compound	space group	method	states at the Fermi level [per eV per atom]
Zr<sub>2</sub>VAl	P4/mmm, no. 123	r²SCAN	0.60